compound & space group & system & theory & energy relative to the unstrained cell [meV/atom] & mean in-plane stress, positive in tension [GPa] \\
\hline
Cd3HgZn2Se6 & P3m1 & under biaxial strain of +1.5% in the (0001) plane, other dimensions fixed & Stillinger-Weber (force field) & 5.164 & 2.068 \\
rock-salt SnTe & Fm-3m & -2% biaxial strain in the (110) plane & PBE+SOC & 7.227 & -1.791 \\